Computed values

At the r²SCAN ΔSCF on r²SCAN+rVV10 geometries level, an O atom (in a molecule with no bond to the surface; bonded to H and C; donating an H bond to O) of intact adsorbed hexafluoroacetylacetone (enol) on am-SiO₂ with a surface OH concentration of 4.1 per nm² (coverage 0.69 per nm²) (remark: its lab check passed, but had no case like this; one small patch, and a learned potential made the glass; the surface is metastable, as it has a lower form) shows a core-level O 1s binding energy (from the vacuum level of the adsorbate-free surface, calibrated to one measured line) of 539.98 eV, a core-level O 1s binding-energy shift (relative to the substrate's own line) of 1.78 eV, an initial-state part of the O 1s shift (relative to the substrate's own line) of 1.67 eV and a final-state (screening) part of the O 1s shift (relative to the substrate's own line) of 0.11 eV.
At the DD-RSH-CAM level, Pt on the Zn site (Pt_Zn) in GaInO₄Zn (space group R3m, No. 160) shows a distance from the Pt atom to its nearest neighbour, O (charge +1) of 2.02 Å, a displacement of the Pt atom from the lattice site (charge +1) of 0.31 Å, a distance from the Pt atom to its nearest neighbour, O (charge 0) of 2.02 Å and a displacement of the Pt atom from the lattice site (charge 0) of 0.50 Å.